Computed values

HSE06-D3(BJ)//r²SCAN+rVV10 run on amorphous SiO2 with 4.1 OH per nm², reaction OH* + APTES → C9H22NO3Si* + H2O (APTES = (3-aminopropyl)triethoxysilane), 1.45 nm² cell (remark: r2SCAN+rVV10 missed its lab check on barriers; a lower path may exist; one patch of a glass that a learned potential made; the slab has a lower form) finished: energy barrier with respect to the adsorbed state = 1.75 eV, apparent barrier (transition state vs. separated reactants) = -0.06 eV